{"compound": "monoclinic HfSnS4", "space_group": "C2/m", "method": "DFT-PBEsol", "remark": "doubtful: it includes the strain energy of another functional's geometry", "formation enthalpy [eV per atom]": -0.97}
{"compound": "trigonal HfSTe", "space_group": "P3m1", "system": "I_S defect, 1 in 9", "method": "DFT (LDA)", "remark": "doubtful: it includes the strain energy of another functional's geometry", "substitutional energy [eV]": 1.01}
{"compound": "monoclinic ordered W0.5Mo0.5Te2", "space_group": "Cm", "system": "free-standing 2D crystal, 1 layer", "method": "MACE-MPA-0 (machine-learned potential)", "remark": "doubtful: it includes the strain energy of another functional's geometry", "formation enthalpy [eV per atom]": -0.20}
{"compound": "tetragonal SrCaCu2O4", "space_group": "P4/mmm", "system": "Va_Ca^{0} defect, 32-atom cell, from the pure elements", "method": "DFT-PBE", "E_f [eV]": 7.15}
{"compound": "monoclinic ordered Mg0.8Zn0.2O", "space_group": "C2/m", "method": "r2SCAN+rVV10", "remark": "doubtful: it includes the strain energy of another functional's geometry", "formation enthalpy [eV per atom]": -2.74}
{"compound": "AlB2N2P", "space_group": "Imm2", "method": "DFT-PBEsol", "atomic volume [Å³ per atom]": 9.0}
{"compound": "cubic FeNi2O4", "space_group": "Fd-3m", "method": "RPBE", "remark": "doubtful: it includes the strain energy of another functional's geometry", "formation enthalpy [eV per atom]": -0.67}
{"compound": "trigonal Sn7Si5", "space_group": "P3m1", "method": "DFT-PBEsol", "DOS within ~0.4 eV of E_F [states/eV per atom]": 0.201}